LiIn2MoF6 (Fm-3m) by r²SCAN+U -> bulk modulus B 50 GPa
monoclinic AgHg₂AlTe₄ (Pc, monoclinic) by r²SCAN+rVV10 -> bulk modulus B 45 GPa
orthorhombic CrZrV₂O₆ (Ibca, orthorhombic) by r2SCAN meta-GGA -> G 82 GPa, Young modulus 215 GPa
orthorhombic Hf₃GaN (Cmcm, orthorhombic), spin-orbit: if heavy by the bands' velocities (r²SCAN, with PBEsol's spin-orbit correction) -> plasma frequency ωp (r²SCAN, with any spin-orbit correction) 4.02 eV
RaCa2Sn3Te3O18 (P312) by r2SCAN meta-GGA -> net magnetic moment μ 0.00 μ_B/atom
scheelite-type strontium molybdate (I4₁/a, tetragonal) by r2SCAN meta-GGA -> calculated energy gap 4.16 eV
hexagonal ordered W₀.₈₇₅Mo₀.₁₂₅Se₂ (P6̄m2, hexagonal) by r²SCAN+rVV10 -> bulk modulus B 52 GPa
hexagonal K₂ThCl₆ (P6̄2m, hexagonal) by DFT (PBEsol) -> scattering efficiency S of the strongest band at Raman shifts above 50 cm⁻¹ 91.5 10⁻⁹ per cm and steradian, differential Raman cross-section per unit volume summed over all non-LO lines above 50 cm⁻¹ 257.4 10⁻⁹ per cm and steradian, area of the most intense Raman band as a percentage of the total spectral area 36 %, maximum phonon frequency ω_max at the Gamma point (no NAC) 257 cm^-1
rhombohedral FeCrO₃ (R3c, rhombohedral), temperature: 300 by r²SCAN+U -> 4-phonon to total scattering rate ratio τ_4ph⁻¹/τ_tot⁻¹ for heat-carrying modes (phonon BTE, r2SCAN+U, 300 K) 3.3 %, MFP above which phonons contribute half of κL at 300 K from the Boltzmann transport equation with r²SCAN+U 98.6 nm
orthorhombic Al₆As₄O₁₅ (C222₁, orthorhombic) by r2SCAN meta-GGA -> cell volume per atom 12.8 Å3/atom
trigonal MgGa₂N₂ (P3m1, trigonal) by HSE06 hybrid DFT -> calculated smallest valence-to-conduction band separation at the same k-point 2.18 eV, calculated fundamental gap including spin–orbit effects 2.11 eV
Cs2NiTe2 (Pbam) by r²SCAN+rVV10 -> G 13 GPa, Young modulus 32 GPa
tetragonal Fe₃Cu₃Zn₂ (P4/mmm, tetragonal), (001) face by r2SCAN meta-GGA -> surface formation energy 1.58 J/m2
tetragonal ZnZrTe (P4/nmm, tetragonal) by r²SCAN+rVV10 -> formation energy per atom -0.51 eV atom⁻¹
D022-TiGa₃ by r²SCAN, harmonic -> min. optical phonon freq. at Γ (DFT-r2SCAN, neg. if imag.) 109 cm^-1, r2SCAN maximum zone-center phonon frequency without the nonanalytic correction 278 cm^-1, lowest r2SCAN vibrational frequency among modes that double the unit cell (negative for an imaginary mode) 79 cm^-1, frequency of the leading phonon instability in r²SCAN (negative, 0 if no mode is unstable) 0 cm^-1, maximum phonon energy ħω_max (r²SCAN) 291 cm^-1, mean phonon wavenumber at the r²SCAN level 172 cm^-1
hexagonal TiWNi₆ (P6̄m2, hexagonal) by r2SCAN meta-GGA -> Fermi velocity 3.40 10⁵ m/s
cubic Ni₂CdIn (Fm3̄m, cubic), spin-orbit: if heavy by r²SCAN with the coupling to phonons -> electronic heat capacity coefficient calculated with r2SCAN, after any correction for spin-orbit interaction 6.31 mJ/(mol K²)
monoclinic boron monosulfide (C2/m, monoclinic), temperature: 300 by HSE06+D3 -> component of the lattice thermal conductivity tensor along c at 300 K (DFT-HSE06, BTE) 126.47 W m⁻¹ K⁻¹
Mo4Zn5Ga5 (Cmmm) by r2SCAN meta-GGA -> cell volume per atom 15.8 Å3/atom
cubic boron arsenide (F4̄3m, cubic) by r2SCAN meta-GGA -> formation energy per atom -0.10 eV atom⁻¹
orthorhombic ordered Sn₀.₅Ge₀.₅S (Pmn2₁, orthorhombic) by HSE06 hybrid DFT -> calculated energy gap 1.22 eV
orthorhombic CsYMnSe₃ (Cmcm, orthorhombic) by r²SCAN+rVV10 -> cell volume per atom 30.3 Å3/atom
hexagonal indium(III) selenide (P6₃mc, hexagonal) by optB86b-vdW -> formation energy per atom -0.49 eV atom⁻¹ [expt.: In2Se3 (phase not stated): formation enthalpy = -82 kcal/mol (298 K)]
rhombohedral Hf(TeO₃)₂ (R3̄, rhombohedral) by Boltzmann equation in r²SCAN+rVV10 -> average phonon linewidth-to-frequency ratio at 300 K from the Boltzmann transport equation with r2SCAN 21.90 %